First-principles data

Within vdW-DF-cx, Fe₂Pt₂PdNi₃ in Pmm2 (-1.5% strain applied along the [001] axis) is found to have a density of states within about 0.2 eV of the Fermi level of 0.850 states/eV per atom, a spin polarisation near the Fermi level of -56.72 % and a largest spin moment on one atom of 3.014 μB.

Within LAK, TaNbN2 in P3m1 is found to have a density of states within about 0.2 eV of the Fermi level of 0.221 states/eV per atom and a mean Fermi velocity of 3.250 10⁵ m/s.

TaWCo₆ in P6̄m2 (under biaxial strain of -0.75% in the (0001) plane) was studied in LDA, where its density of states within about 0.2 eV of the Fermi level equals 0.934 states/eV per atom, its energy relative to the unstrained cell equals 2.636 meV/atom and its mean in-plane stress, positive in tension equals -4.880 GPa.

Within PBEsol, PdCu₂AuSn₂ in I4mm is found to have a density of states within about 0.2 eV of the Fermi level of 0.293 states/eV per atom, a Drude plasma energy (mean over directions) of 6.808 eV, a Drude plasma energy (in the basal plane) of 7.575 eV, a Drude plasma energy (along c) of 4.926 eV, a resistivity times mean free path, ρλ (mean over directions) of 10.89 10⁻¹⁶ Ω m² and a resistivity times mean free path, ρλ (in the basal plane) of 9.000 10⁻¹⁶ Ω m².

Within PBEsol, PtCo₂NiSi₄ in Pm is found to have a density of states within about 0.2 eV of the Fermi level of 0.306 states/eV per atom.

Within WC, Co₄MgGe in P6̄m2 is found to have a density of states within about 0.2 eV of the Fermi level of 1.703 states/eV per atom, a spin polarisation near the Fermi level of -59.89 % and a largest spin moment on one atom of 1.377 μB.

MgAl in R3̄m (+1.5% strain along [11̄00], no Poisson relaxation) was studied in PBEsol, where its density of states within about 0.2 eV of the Fermi level equals 0.413 states/eV per atom, its mean Fermi velocity equals 11.79 10⁵ m/s, its energy relative to the unstrained cell equals 1.221 meV/atom and its uniaxial stress, positive in tension equals 1.412 GPa.

Within rev-vdW-DF2, WVSe₄ in P6̄m2 (fixed WMoSe₄ cell) is found to have a density of states within about 0.2 eV of the Fermi level of 0.268 states/eV per atom, a spin polarisation near the Fermi level of -23.89 % and a largest spin moment on one atom of 0.848 μB.

Within AM05, TaMoN₂ in P3m1 is found to have a density of states within about 0.2 eV of the Fermi level of 0.326 states/eV per atom.

Within PBE, TaVCN in Pmm2 (-1.5% strain applied along the [100] axis) is found to have a density of states within about 0.2 eV of the Fermi level of 0.670 states/eV per atom, an energy relative to the unstrained cell of 5.324 meV/atom and a uniaxial stress, positive in tension of -11.25 GPa.

B2 YZn was studied in optB88-vdW (remark: doubtful: the average over energy may be far from the value at the Fermi level itself, and can even change the other way), where its density of states within about 0.2 eV of the Fermi level equals 1.177 states/eV per atom.

Li₂Mg₄CoAu in R3̄m (-1.2% strain applied along the [0001] axis) was studied in r2SCAN, where its density of states within about 0.2 eV of the Fermi level equals 0.501 states/eV per atom.

V₃Pb in P6₃/mmc (under biaxial strain of -1% in the (0001) plane) was studied in r2SCAN, where its density of states within about 0.2 eV of the Fermi level equals 1.195 states/eV per atom, its energy relative to the unstrained cell equals 2.598 meV/atom and its mean in-plane stress, positive in tension equals -2.406 GPa.

Mn₂CoPd in P4/mmm (-1% strain applied along the [001] axis) was studied in PBEsol, where its density of states within about 0.2 eV of the Fermi level equals 0.569 states/eV per atom, its mean Fermi velocity equals 3.258 10⁵ m/s, its spin polarisation near the Fermi level equals 55.09 %, its largest spin moment on one atom equals 3.433 μB, its energy relative to the unstrained cell equals 0.505 meV/atom and its uniaxial stress, positive in tension equals -1.287 GPa.

hexagonal close-packed lithium metal (+3.6% biaxial (112̄0) strain at constant perpendicular cell length) was studied in PBEsol, where its density of states within about 0.2 eV of the Fermi level equals 0.502 states/eV per atom, its mean Fermi velocity equals 7.930 10⁵ m/s, its energy relative to the unstrained cell equals 5.002 meV/atom and its mean in-plane stress, positive in tension equals 1.006 GPa.

Within RPBE, NaTi₂CAs in P4mm (-3.6% strain along [100], no Poisson relaxation) (remark: doubtful) is found to have a density of states within about 0.2 eV of the Fermi level of 0.483 states/eV per atom.